intermetallic BaAu2Ga (#59)
functional: DFT-r2SCAN
states at the Fermi level: 0.44 per eV per atom